First-principles data

substitutional Mg at the Ga dangling-bond site (three N neighbours) near the interface between SiO₂ and the polar faces of GaN, 0.6 Å from the SiO₂/Ga-face GaN(0001) interface (interface 1), on the GaN side / hybrid DFT (HSE06) (remark: one site in one model; a hybrid's energy for a metal is a doubtful reference; not checked against measurements) / passivation reaction energy (negative if exothermic) exchanging atoms with hcp Mg and α-Ga (Fermi level at mid-gap of GaN) -0.57 eV